Simulation summary

Formula; Space group; Method; Computed VBM–CBM gap [eV]
In20La12O47Se; P1, #1; DFT-HSE06; 2.87